Simulation summary

GFN1-xTB (tight binding) gives the indium gallium aluminum phosphide InGa$_3$Al$_2$P$_6$ in #6 (+1.5% uniaxial strain along [010]) a volume of 22.7 Å³/atom.